Simulation summary

Formula & Space group & Case & Method & Remark & Result \\
\hline
wurtzite GaN & P63mc & In on Ga's site next to a vacancy of Ga, in the lowest form on its migration path & GGA-PBEsol & a rival form or path lies close; not checked against measurements & trace of the relaxation volume tensor for q = -3, E$_{F}$ at the VBM 11.0 Å^3; relaxation volume of the defect with charge -3, electron chemical potential at the CBM -5.8 Å^3 \\
α-quartz SiO$_{2}$ & - & Hg$_{Si}$ defect, global-minimum configuration found for each charge state & r²SCAN & not checked against measurements & trace of the relaxation volume tensor for q = -2, E$_{F}$ at the VBM 23.1 Å^3; relaxation volume of the defect with charge -2, electron chemical potential at the CBM -6.7 Å^3; dE_f/dε_∥ ((001) biaxial strain, tension positive, charge state -2, E$_{F}$ = E$_{VBM}$) -107 meV/%; strain sensitivity of the defect formation energy under [100] uniaxial tensile stress, signed minimum over orientations (q = -2, Fermi level at VBM) -72 meV/%; strain coefficient of the formation energy (tension positive) for uniaxial loading along [100] with free lateral relaxation, most positive over orientations, charge -2, Fermi level at E$_{V}$ -3 meV/% \\
InGaZnO4 & P2/m & F on O's site next to N on O's site, with its cations ordered, in its lowest form at each charge & DD-r2SCAN & not checked against measurements & trace of the relaxation volume tensor for q = +1, E$_{F}$ at the VBM 6.3 Å^3; relaxation volume of the defect with charge +1, electron chemical potential at the CBM 10.0 Å^3 \\
monoclinic HfO$_{2}$ & - & V$_{Hf}$-Ti$_{Hf}$ complex, lowest-energy state along the hop path & GGA-PBEsol & a rival form or path lies close; not checked against measurements & trace of the relaxation volume tensor for q = -4, E$_{F}$ at the VBM 10.6 Å^3; relaxation volume of the defect with charge -4, electron chemical potential at the CBM 4.6 Å^3 \\
β-SiC & - & B$_{C}$ defect, global-minimum configuration found for each charge state & r²SCAN & not checked against measurements & trace of the relaxation volume tensor for q = -1, E$_{F}$ at the VBM 5.3 Å^3; relaxation volume of the defect with charge -1, electron chemical potential at the CBM 5.8 Å^3; dE_f/dε_∥ ((001) biaxial strain, tension positive, charge state -1, E$_{F}$ = E$_{VBM}$) -101 meV/%; linear coefficient of E$_{f}$(ε) for uniaxial stress in the [110] direction, ε > 0 in tension, charge state -1, ε$_{F}$ at the VBM -54 meV/% \\
w-AlN & - & Co$_{Al}$ defect, global-minimum configuration found for each charge state & HSE & not checked against measurements & relaxation volume of the defect with charge 0 1.9 Å^3; rate of change of formation energy with (001) in-plane biaxial tensile strain at charge 0 -38 meV/%; rate of change of the formation energy with uniaxial-stress tensile strain along [100], q = 0, lowest value over orientations -17 meV/%; highest slope of formation energy vs. tensile strain among defect orientations, uniaxial stress along [100], charge 0 -6 meV/% \\
Si$_{2}$N$_{2}$O & Cmc2$_{1}$ & V$_{N}$-F$_{O}$ complex, global-minimum configuration found for each charge state & DD-r2SCAN & not checked against measurements & trace of the relaxation volume tensor for q = -1, E$_{F}$ at the VBM -3.9 Å^3; relaxation volume of the defect with charge -1, electron chemical potential at the CBM -14.0 Å^3 \\
monoclinic Ga$_{2}$O$_{3}$ & - & O$_{i}$-H$_{i}$ complex, global-minimum configuration found for each charge state & HSE & not checked against measurements & trace of the relaxation volume tensor for q = -1, E$_{F}$ at the VBM 16.0 Å^3; relaxation volume of the defect with charge -1, electron chemical potential at the CBM 8.6 Å^3; dE_f/dε_∥ ((001) biaxial strain, tension positive, charge state -1, E$_{F}$ = E$_{VBM}$) -275 meV/%; linear coefficient of E$_{f}$(ε) for uniaxial stress in the [100] direction, ε > 0 in tension, charge state -1, ε$_{F}$ at the VBM -66 meV/% \\